Calculated properties

| crystal | symmetry | system | theory | remark | distance from the Be atom to its nearest neighbour, O (charge -1) [Å] | displacement of the Be atom from the lattice site (charge -1) [Å] |
|---|---|---|---|---|---|---|
| YAG (YAG) | Ia-3d | beryllium at the yttrium position | DD-RSH-CAM | this charge state isn't settled | 1.57 | 1.35 |